Calculated properties

HSE06 run on LaOs2Hg2C [P4/mmm] finished: bulk modulus = 172 GPa
PET-OMat-S (machine-learned potential) run on strontium palladium germanide (SrPd3Ge) [Imma] finished: bulk modulus = 76 GPa
PBEsol run on HgAg2GeS2Se2 [Fmm2] finished: bulk modulus = 60 GPa
SevenNet-l3i5 (machine-learned potential) run on niobium ruthenium germanide (Nb3Ru4Ge4) [Immm] (remark: doubtful: it relaxed to a cell whose proportions differ from the given one's by over 8%) finished: bulk modulus = 189 GPa
PET-OMAD-S (machine-learned potential) run on PbHgCu2S3Se [Cc] finished: bulk modulus = 61 GPa
EAM (force field) run on intermetallic Mg2FeCu3 [R-3m] (remark: not the ground state) finished: bulk modulus = 110 GPa
CHGNet 0.3.0 (machine-learned potential) run on PdCo2RhO6 [R3], R3 order with 50% unlike pairs finished: bulk modulus = 139 GPa
PBEsol run on CaBa2B2O6 [R-3m] finished: bulk modulus = 88 GPa
r2SCAN run on intermetallic Nb10Ga7 [P-31m] finished: bulk modulus = 171 GPa
PBEsol run on AgGaS2 (silver gallium disulfide) [P-4m2], at the lattice parameters of AgGaSe2 finished: bulk modulus = 33 GPa; vs experiment: unstrained AgGaS2 (chalcopyrite, I-42d): bulk modulus 67 GPa
MACE-MPA-0 (machine-learned potential) run on Mg3Zn3Se2Te4 [P3m1] finished: bulk modulus = 43 GPa
HSE06 run on RbBrF2 [R-3m], at the lattice parameters of CsBrF2 finished: bulk modulus = 6 GPa